Calculated properties

According to r2SCAN+rVV10, the reaction Si-H + CH3OH → Si-OCH3 + H2 of one molecule with one Si-H bond in amorphous SiC:H dielectric whose H atomic fraction is 42% (represented by Si40C44H60) (representative Si–H bond (1.48 Å) at an Si with 1 H, 1 C and 2 Si neighbours, the leaving H having 1 Si neighbours) (remark: the glass is a bond-switching model) has a zero-point correction to the energy of the molecule beside the bond before it reacts (relative to the free gas and the empty glass) of 0.09 eV, a zero-point correction to the transition-state energy (relative to the free gas and the empty glass) of -0.08 eV and a zero-point correction to the reaction energy (from the free gas and the empty glass, with the by-product removed to the gas) of -0.15 eV.